First-principles data

Q: What does PBEsol give for Pt-site Zn in Pt2Al3 in P-3m1, #164 (site fraction 1/18)?
A: The ΔE_sub is 2.41 eV.

Q: What does PBEsol give for the (11-20) surface of Ba2Pt in R-3m (13.5 Å film)?
A: The calculated electronic band gap is 0.00 eV.

Task: estimate the PBEsol+SOC result for a neutral missing Ba atom in Ba4P2S in I41/amd, #141 (calculated in a cell of 28 atoms).
Answer: net magnetic moment of the simulation cell (spin only) 1.985 μB and maximum absolute site-resolved orbital moment m_orb 0.005 μB

Task: estimate the HSE06+D3(BJ) result for a neutral missing Te atom (next to 3 Ga) in InGa2TeSe2 in P1, #1 (calculated in a cell of 36 atoms).
Answer: calculated maximum bandgap in the neighbourhood of the Fermi energy 1.070 eV and calculated E_LUMO − E_HOMO 1.070 eV

Task: estimate the MACE-MPA-0 (machine-learned potential) result for the (10-10) surface of Y3NiSn5 in P-62m (13.3 Å film).
Answer: surface energy per unit area 0.64 J m-2

Task: estimate the PBEsol result for K2NaYCl6 in R-3, #148.
Answer: ε(0) 9.2

Q: What does r2SCAN give for S substituting for N in Hf6NO in P-31c (1 in 4)?
A: The density of states within about 0.4 eV of the Fermi energy is 0.507 states/eV per atom.

Task: estimate the r2SCAN result for a neutral missing Se atom in Pb7S5Se2 in I4/mmm, #139 (calculated in a cell of 28 atoms).
Answer: calculated E_LUMO − E_HOMO 0.000 eV